According to HSE06, SrZnSi (P63/mmc) has an E_form of -0.45 eV/atom.
At the r2SCAN level, vanadium germanide (V3Ge) (P4/mmm, No. 123) shows an E_form of -0.30 eV/atom. In experiments on V3Ge (cubic, Pm-3n), the formation enthalpy is -141.2 kJ/mol (298 K).
According to PET-MAD-S 1.6 (machine-learned potential), AgF4H2K (I422, No. 97) has an E_form of -1.93 eV/atom.
According to PBEsol, Co2NiP6Si3 (C2, No. 5) has an E_form of -0.27 eV/atom.